Calculated properties

r²SCAN+rVV10 run on amorphous Al2O3 with 7.2 OH per nm², reaction O-H* + MoO2Br2 → O-MoO2Br* + HBr at a full inhibitor layer of bis(dimethylamino)dimethylsilane (bound by SiMe2(NMe2)2 + H* → SiC4H12N* + C2H7N; 1.8 per nm²), less one molecule per cell,, 1.11 nm² cell (remark: one patch of a glass that a learned potential made; the slab has a lower form) finished: interatomic distance between the reacting hydrogen and bromine atoms at the transition state = 1.74 Å, interatomic distance between the reacting molybdenum and oxygen atoms at the transition state = 1.90 Å, interatomic distance between the reacting oxygen and hydrogen atoms at the transition state = 1.15 Å, interatomic distance between the reacting molybdenum and bromine atoms at the transition state = 3.30 Å
r²SCAN+rVV10 run on methylated a-SiO₂ (SiOCH model) with 2.8 Si-CH₃ and 1.4 OH per nm², reaction O-H* + TiBr4 → O-TiBr3* + HBr at a full inhibitor layer of (dimethylamino)trimethylsilane (bound by SiMe3(NMe2) + H* → SiC3H9* + C2H7N; 0.7 per nm²), 1.45 nm² cell (remark: one patch of a glass that a learned potential made; the slab may have a lower form) finished: interatomic distance between the reacting hydrogen and bromine atoms at the transition state = 1.60 Å, interatomic distance between the reacting titanium and oxygen atoms at the transition state = 1.90 Å, interatomic distance between the reacting oxygen and hydrogen atoms at the transition state = 1.32 Å, interatomic distance between the reacting titanium and bromine atoms at the transition state = 3.02 Å